Computed values

| Crystal | Case | Functional | Remark | Result |
|---|---|---|---|---|
| a-In–Ga–Zn–O with cation ratio In:Ga:Zn = 1:3:6 | O atom (of those within 4 Å) whose 1s level changes most at an O vacancy (charge +2) | r²SCAN with half a core hole | such values missed their lab check; a learned potential made the glass; some sites aren't minima in HSE06; most sites include a lasting rearrangement of the glass | onset of the O K-edge absorption (where the cross-section reaches 0.25 Mb, with 1 eV broadening, calibrated to ZnO's measured peak, mean over 37 sites) 532.00 eV; onset of the O K-edge absorption (where the cross-section reaches 0.25 Mb, with 1 eV broadening, calibrated to ZnO's measured peak, lowest of 37 sites) 531.02 eV; onset of the O K-edge absorption (where the cross-section reaches 0.25 Mb, with 1 eV broadening, calibrated to ZnO's measured peak, highest of 37 sites) 532.77 eV; scatter (1σ) of the onset of the O K-edge absorption (over 37 sites) 0.49 eV; onset of the O K-edge absorption (where the cross-section reaches 0.25 Mb, with 1 eV broadening, calibrated to ZnO's measured peak, mean over the 4 sites where it's bonded to 2 Ga and 1 Zn) 532.38 eV; onset of the O K-edge absorption (where the cross-section reaches 0.25 Mb, with 1 eV broadening, calibrated to ZnO's measured peak, mean over the 3 sites where it's bonded to 2 Ga and 2 Zn) 532.38 eV |
| amorphous In-Ga-O with In:Ga = 2:1 | O atom (neighbours Ga at 1.88 Å (which has 5 O), In at 2.07 Å (5 O), In at 2.22 Å (6 O); 3.53 Å from the defect) at an O vacancy (charge +2; the missing O was bonded to 2 In and 1 Ga; nearest metals Ga at 2.6 Å, In at 2.6 Å, In at 2.8 Å, In at 3.2 Å and In at 3.4 Å), broadened by 1 eV, energy scale aligned to the experimental peak of ZnO | r²SCAN with half a core hole | such values missed their lab check; a learned potential made the glass; includes a lasting rearrangement of the glass | onset of the O K-edge absorption (where the cross-section reaches 0.25 Mb) 531.38 eV; centroid of the O K-edge absorption (over 528 to 548 eV) 538.59 eV; peak energy of the O K-edge absorption (1st of 4 peaks) 534.0 eV; peak energy of the O K-edge absorption (2nd of 4 peaks) 536.4 eV; peak energy of the O K-edge absorption (3rd of 4 peaks) 538.7 eV; peak energy of the O K-edge absorption (4th of 4 peaks) 546.4 eV |
| melt-quenched amorphous InGaZnO4 (quench rate 270 K/ps) | O atom (neighbours Zn at 1.96 Å (which has 4 O), In at 2.03 Å (5 O), In at 2.13 Å (6 O)), melt-quench model no. 6, without defects, 1 eV smearing, energy calibration from the experimental ZnO peak position | r²SCAN with half a core hole | such values missed their lab check; a learned potential made the glass | onset of the O K-edge absorption (where the cross-section reaches 0.25 Mb) 530.85 eV; centroid of the O K-edge absorption (over 528 to 548 eV) 538.19 eV; peak energy of the O K-edge absorption (1st of 3 peaks) 533.2 eV; peak energy of the O K-edge absorption (2nd of 3 peaks) 538.4 eV; peak energy of the O K-edge absorption (3rd of 3 peaks) 545.1 eV |
| amorphous In-Ga-Zn oxide (In:Ga:Zn = 2:3:1) | O atom (neighbours Zn at 2.01 Å (which has 3 O), In at 2.12 Å (5 O), In at 2.15 Å (6 O), In at 2.30 Å (6 O); 2.71 Å from the defect) at an O vacancy (charge 0; the missing O was bonded to 2 In, 1 Ga and 1 Zn; nearest metals Zn at 1.6 Å, Ga at 1.7 Å, In at 2.4 Å, In at 2.6 Å and In at 3.5 Å), 1 eV broadening, energy scale calibrated to ZnO's measured peak | r²SCAN with a full core hole | such values missed their lab check; a learned potential made the glass | onset of the O K-edge absorption (where the cross-section reaches 0.25 Mb) 531.62 eV; centroid of the O K-edge absorption (over 528 to 548 eV) 538.26 eV; peak energy of the O K-edge absorption (1st of 2 peaks) 533.5 eV; peak energy of the O K-edge absorption (2nd of 2 peaks) 539.0 eV |
| amorphous In-Zn oxide (In:Zn = 1:5) | O atom (of a hydroxyl; neighbours Zn at 1.97 Å (which has 4 O), Zn at 2.01 Å (4 O), Zn at 2.06 Å (4 O); H at 1.006 Å; 1.01 Å from the defect) at interstitial H (charge +1; as a hydroxyl; nearest metals Zn at 2.2 Å, Zn at 2.3 Å, Zn at 2.4 Å, Zn at 2.5 Å and Zn at 2.6 Å), 1 eV broadening, energy scale calibrated to ZnO's measured peak | r²SCAN with a full core hole | such values missed their lab check; a learned potential made the glass | onset of the O K-edge absorption (where the cross-section reaches 0.25 Mb) 533.96 eV; centroid of the O K-edge absorption (over 528 to 548 eV) 539.53 eV; peak energy of the O K-edge absorption (the only peak) 538.7 eV |
| amorphous In-Ga-Zn oxide (In:Ga:Zn = 3:2:1) | O atom (neighbours In at 2.09 Å (which has 5 O), In at 2.09 Å (5 O), Zn at 2.17 Å (5 O), In at 2.39 Å (7 O)), defect-free, quenched sample 6, 1 eV broadening, energy scale calibrated to ZnO's measured peak | r²SCAN with a full core hole | such values missed their lab check; a learned potential made the glass | onset of the O K-edge absorption (where the cross-section reaches 0.25 Mb) 531.49 eV; centroid of the O K-edge absorption (over 528 to 548 eV) 538.50 eV; peak energy of the O K-edge absorption (1st of 5 peaks) 533.0 eV; peak energy of the O K-edge absorption (2nd of 5 peaks) 535.7 eV; peak energy of the O K-edge absorption (3rd of 5 peaks) 540.0 eV; peak energy of the O K-edge absorption (4th of 5 peaks) 542.1 eV |